Computed values

| Crystal | Space group | Case | Method | Remark | Result |
|---|---|---|---|---|---|
| CdMg2O3 | I4/mmm | - | PBEsol | - | density 5.315 g/cm³; mean distance to the nearest neighbour 2.109 Å; lattice constant a 3.146 Å; lattice constant c 13.20 Å; mean distance from the Cd site to its 6 nearest neighbours 2.252 Å |
| Mg2SeTe | P3m1 | P = 1.5 GPa | PET-OMAD-S (machine-learned potential) | without LO-TO splitting | top optical phonon 300 cm⁻¹ |
| YPd2Sn | Fm-3m | at 7.5 GPa | PBEsol | - | density of states within about 0.2 eV of the Fermi level 0.501 states/eV per atom; mean Fermi velocity 5.018 10⁵ m/s; Drude plasma energy (mean over directions) 4.327 eV; resistivity times mean free path, ρλ (mean over directions) 14.53 10⁻¹⁶ Ω m² |
| F6GaSc | R-3 | - | HSE06 | - | computed smallest direct gap 9.294 eV |